DFT results

[LC-ωPBE-D3(BJ)/SMD//B3LYP-D4] the aqueous cleavage of the Si-N bond of Si(NH2)3-N(SiH3)2 (a cluster model of silicon nitride) by HF with H3PO4, 3 further explicit waters, etchant at 1 mol/L, its parts already together, associative path (remark: this method missed its lab check; in ωB97M-V/SMD it lies below a neighboring minimum, so is no barrier from that side): Gibbs energy of the sixth transition state relative to the separated reactants (H transfer, 25 °C) = -85.6 kJ/mol